Zn4TeSe2O [P-42m, no. 111]
functional: GGA-PBE
average volume per atom: 21.7 Å³ per atom

CSi5 [C2/m, no. 12]
functional: LDA
average volume per atom: 16.4 Å³ per atom